Computed values

- trigonal TlCr3O8 [P-3]: r²SCAN+U spin contribution to the total magnetic moment with SOC 3.00 μB per formula unit
- triclinic CaLa3Ir [P-1]: r2SCAN magnetization 0.029 T, DOS spin polarization at EF -5 %
- tetragonal HgBiSb [I4mm]: r²SCAN+rVV10 ⟨V_Bader⟩(Hg) 29.0 Å^3, ⟨V_Bader⟩(Bi) 31.6 Å^3, ⟨V_Bader⟩(Sb) 30.1 Å^3
- cubic La4Pd12Ge [Im-3m]: r2SCAN 450 nm reflectance 49 %, 550 nm reflectance 46 %, 633 nm reflectance 43 %, 650 nm reflectance 42 %
- monoclinic Bi3AlMo2O12 [C2/c]: r2SCAN E_hull 1 meV per atom, cohesive energy 5.10 eV per atom, ρ_calc 7.06 g/cm3, heat of formation with spin-orbit effects included -1.916 eV per atom
- Zr3NiBi [P21/m]: r2SCAN real part of the dielectric constant at a wavelength of 633 nm 3.7, imaginary part of the dielectric function at 633 nm 17
- orthorhombic Cs2Th2S5 [Cmce]: r²SCAN+rVV10 valence-band separation Ev1 − Ev2 0.00 eV
- monoclinic FeNi5 [C2/m]: r2SCAN dNN(Ni–Ni) 2.45 Å, dNN(Fe–Ni) 2.47 Å
- monoclinic C4H14Cl4HgN2 [P21/c]: r²SCAN+rVV10 shifted to the HSE06 gap long-wavelength refractive index 1.77, electronic dielectric constant 3.13, refractive index at 589 nm 1.81, Δn(λ → ∞) 0.028, optical anisotropy Δn (589 nm) 0.024, reciprocal dispersive power 27
- saltonseaite (K3NaMnCl6): r²SCAN+U+rVV10 stiffness coefficient c11 41.1 GPa, stiffness coefficient c12 15.2 GPa, stiffness coefficient c13 12.6 GPa, stiffness coefficient c33 48.0 GPa, stiffness coefficient c44 13.4 GPa, stiffness coefficient c14 0.1 GPa
- Ag2Al [Cm]: r2SCAN 4d orbital population per Ag atom (occupied states) 9.8, centre of gravity of the occupied Ag 4d states with respect to the Fermi energy -5.37 eV, 3p orbital population per Al atom (occupied states) 2.5, centre of gravity of the occupied Al 3p states with respect to the Fermi energy -3.82 eV
- Zr3FeRh2 [P4/mmm]: r2SCAN ρλ product along the least favorable axis 15.2 ×10⁻¹⁶ Ω m², degree of spin polarization of the current 32 %
- WNi2Rh [Pmmn]: r2SCAN ⟨V_Bader⟩(W) 13.4 Å^3, ⟨V_Bader⟩(Ni) 10.9 Å^3, ⟨V_Bader⟩(Rh) 14.7 Å^3
- Ba2RhIr3Sn4 [P-4m2]: r2SCAN volume per atom 23.3 Å³ per atom
- monoclinic Ca3Al2Ge4 [C2/m]: r2SCAN 450 nm reflectance 52 %, 550 nm reflectance 52 %, 633 nm reflectance 53 %, 650 nm reflectance 53 %
- tetragonal MgMnAu2 [P4/mmm]: r2SCAN DOS at EF 0.35 per eV per atom
- orthorhombic Y7SbAs5 [Cmcm]: r²SCAN+rVV10 dNN(Y–As) 2.79 Å, dNN(Y–Sb) 3.09 Å
- monoclinic Na3Ag3CuF8 [C2/m]: r2SCAN conduction-band density-of-states effective mass 8.1 m0, effective conduction band density of states (300 K) 5.7e+20 per cm³, ΔE to next CB (same spin) 0.81 eV, separation between Ec↑ and Ec↓ 0.47 eV, hole mass 20 m0, density of states effective mass of holes 8.9 m0
- triclinic C7H9CoNO7 [P-1]: r²SCAN+U+rVV10 elastic shear modulus 19.5 GPa, E 50.3 GPa, Poisson coefficient 0.29, ρ_calc 2.12 g/cm3, bulk modulus B 35.3 GPa, universal anisotropy index A^U 2.3
- tetragonal TaO2 [I41/a]: r2SCAN B0 254 GPa
- orthorhombic Sc3Ag4Zn4 [Immm]: r2SCAN optical absorption per unit volume of a small spherical particle in water between 400 and 700 nm 26 μm²/μm³, optical absorption per unit volume of a small spherical particle in water between 700 and 1350 nm 5.1 μm²/μm³
- Zn2BeO3 [Imm2]: r2SCAN stiffness coefficient c44 98.4 GPa, stiffness coefficient c55 88.6 GPa, stiffness coefficient c66 33.7 GPa
- monoclinic Rb2GeS3 [C2/m]: r²SCAN+rVV10 stiffness coefficient c46 -2.2 GPa
- tetragonal YMg2Al5 [I4/mmm]: r2SCAN elastic shear modulus 44.4 GPa, E 110 GPa, Poisson coefficient 0.23, ρ_calc 2.96 g/cm3, bulk modulus B 68.6 GPa, universal anisotropy index A^U 0.55
- Mn3Ni4Al [I4/mmm]: r2SCAN magnitude of the Al quadrupole coupling constant 1.08 MHz, highest NQR transition frequency for Al 0.323 MHz
- rhombohedral K3SbSe4 [R3c]: r²SCAN+rVV10 electron mass m* in the basal (ab) plane 0.78 m0, electron effective mass along [001] 0.75 m0
- triclinic Pt(IO3)4 [P-1]: r²SCAN+rVV10 in-plane conduction-band effective mass 2.1 m0, conduction-band density-of-states effective mass 2.4 m0, effective conduction band density of states (300 K) 9.2e+19 per cm³, energy separation between the two lowest conduction bands 0.51 eV, hole mass 6.3 m0, in-plane hole mass 6.5 m0
- Hf5Ge2Si2 [Cmce]: r2SCAN lightness in the CIE L*a*b* color space 74, a* 1, CIELAB b* (+ yellow, − blue) 2, chroma C* 2
- trigonal CsBaSbF6 [P3]: r2SCAN 5p orbital population per Sb atom (occupied states) 1.1, occupied Sb 5p band center relative to the valence band maximum -4.10 eV, 2p orbital population per F atom (occupied states) 5.7, occupied F 2p band center relative to the valence band maximum -3.01 eV
- La6YAg5 [Cmmm]: r2SCAN DOS at EF 0.78 per eV per atom
- cubic Rb2CuScCl6 [Fm-3m]: r²SCAN+rVV10 dNN(Sc–Cl) 2.48 Å, dNN(Cu–Cl) 2.50 Å, dNN(Rb–Cl) 3.52 Å
- orthorhombic CaPdF5 [Immm]: r²SCAN shifted to the HSE06 gap long-wavelength refractive index 2.02, electronic dielectric constant 4.07, refractive index at 589 nm 2.46, Δn(λ → ∞) 1.021, optical anisotropy Δn (589 nm) 1.882, lowest photon energy with direct absorption coefficient α_dir ≥ 1 μm⁻¹ 2.45 eV